Al2CTe (11-20) (space group R3m) (9.1 Å slab) was studied in r2SCAN (remark: doubtful: it includes the strain energy of another functional's geometry), where its surface energy per unit area equals 0.44 J m-2.

The (001) surface of SnGeO4 (space group P21/c) (10.2 Å film) was studied in PBEsol, where its surface energy per unit area equals 1.51 J m-2.

HfZrNbN3 (010) (space group Imm2) (6.7 Å slab) was studied in PET-OMAD-S (machine-learned potential), where its surface energy per unit area equals 1.30 J m-2.

Within r2SCAN, Mg2AsI (11-20) (space group R3m) (11.2 Å slab) (remark: doubtful: it includes the strain energy of another functional's geometry) is found to have a surface energy per unit area of 0.37 J m-2.

YNi2B2C (100) (space group I4/mmm) (7.0 Å slab) was studied in MACE-MPA-0 (machine-learned potential), where its surface energy per unit area equals 1.95 J m-2.

2-MnP4 (010) (16.1 Å slab) was studied in PBEsol (remark: doubtful), where its surface energy per unit area equals 1.10 J m-2.

Within MACE-MPA-0 (machine-learned potential), MoAlB MAB phase (001) (6.2 Å slab) is found to have a surface energy per unit area of 2.56 J m-2.

Within PBEsol, CoNiB2 (010) (space group Amm2) (7.2 Å slab) is found to have a surface energy per unit area of 3.16 J m-2.

HfSn (11-20) (space group R-3m) (8.0 Å slab) was studied in PET-MAD-S 1.6 (machine-learned potential), where its surface energy per unit area equals 1.33 J m-2.

MgBi (11-20) (space group P-6m2) (5.5 Å slab) was studied in LDA (remark: doubtful: it includes the strain energy of another functional's geometry), where its surface energy per unit area equals 0.58 J m-2.

ScNbO4 (100) (space group Pmn2_1) (8.5 Å slab) was studied in PBEsol, where its surface energy per unit area equals 1.17 J m-2.

When SiO2 (quartz, P3121) is measured, the mean surface energy is 0.78 J/m² (powder). α-quartz SiO2 (0001) (10.9 Å slab) was studied in PBEsol+D3 (remark: doubtful: it includes the strain energy of another functional's geometry), where its surface energy per unit area equals 2.44 J m-2.

Within PBE, Re (0001) (space group P6_3/mmc) (4.5 Å slab) is found to have a surface energy per unit area of 2.64 J m-2.

Within PBE, orthorhombic PtGe (100) (8.7 Å slab) is found to have a surface energy per unit area of 1.28 J m-2.

NbAs (100) (space group I4_1md) (5.2 Å slab) was studied in rev-vdW-DF2 (remark: doubtful: it includes the strain energy of another functional's geometry), where its surface energy per unit area equals 2.49 J m-2.

FeB-type YNi (001) (8.1 Å slab) was studied in MACE-MPA-0 (machine-learned potential), where its surface energy per unit area equals 1.20 J m-2.

CaGa2 (10-10) (space group P6_3/mmc) (11.5 Å slab) was studied in PET-OMat-S (machine-learned potential) (remark: doubtful: the cells may differ in a second way, such as a distortion that only some of them made, so their differences needn't come from the stated change), where its surface energy per unit area equals 0.98 J m-2.

PdNiSi2 (110) (space group Pmc2_1) (8.8 Å slab) was studied in MACE-MPA-0 (machine-learned potential), where its surface energy per unit area equals 1.31 J m-2.

Y2CO (10-10) (space group R-3m) (6.0 Å slab) was studied in PBE (remark: doubtful: it includes the strain energy of another functional's geometry), where its surface energy per unit area equals 2.06 J m-2.

Within LDA, marcasite-type NiAs2 (010) (11.5 Å slab) (remark: doubtful: it includes the strain energy of another functional's geometry) is found to have a surface energy per unit area of 1.36 J m-2.

ordered Cd0.5Hg0.5S0.5Te0.5 (11-20) (space group P3m1) (8.7 Å slab) was studied in r²SCAN+D3(BJ) (remark: doubtful: it includes the strain energy of another functional's geometry), where its surface energy per unit area equals 0.24 J m-2.

In experiments on ZrO2 (monoclinic, P21/c), the mean surface energy is 3.4 J/m² (surface enthalpy, anhydrous surface, averaged over facets, calorimetry on nanoparticles). Within r2SCAN, the (100) surface of ZrO2 (space group Pca21) (7.8 Å film) (remark: doubtful: it includes the strain energy of another functional's geometry) is found to have a surface energy per unit area of 1.41 J m-2.

InGaAlN3 (11-20) (space group P3m1) (6.6 Å slab) was studied in LDA (remark: doubtful: it includes the strain energy of another functional's geometry), where its surface energy per unit area equals 1.72 J m-2.

The (001) surface of Ta3GeSi5 (space group C2) (13.2 Å film) was studied in PBEsol, where its surface energy per unit area equals 2.62 J m-2.

Within PBEsol, MnCoS2 (10-10) (space group P-3m1) (8.5 Å slab) is found to have a surface energy per unit area of 0.67 J m-2.

Al4GeO8 (001) (space group C2/m) (15.2 Å slab) was studied in r2SCAN (remark: doubtful: it includes the strain energy of another functional's geometry), where its surface energy per unit area equals 1.74 J m-2.

Within PET-MAD-S 1.6 (machine-learned potential), the (11-20) surface of InGaN2 (space group P3m1) (8.4 Å film) is found to have a surface energy per unit area of 1.41 J m-2.

Within PBEsol, ordered ReSi0.5Ge0.5 (100) (space group P2_1) (9.6 Å slab) is found to have a surface energy per unit area of 2.16 J m-2.

The (11-20) surface of NbCu (space group P63/mmc) (8.0 Å film) was studied in RPBE (remark: doubtful: it includes the strain energy of another functional's geometry), where its surface energy per unit area equals 0.91 J m-2.

Within PBE, the (001) surface of B33 ZrNi (space group Cmcm) (8.0 Å film) is found to have a surface energy per unit area of 1.86 J m-2.

Within PET-OMAD-S (machine-learned potential), MgV2O6 (010) (space group C2/m) (6.9 Å slab) is found to have a surface energy per unit area of 0.51 J m-2.

Within PBEsol, InGa2Sb2Bi (11-20) (space group P3m1) (6.7 Å slab) is found to have a surface energy per unit area of 0.47 J m-2.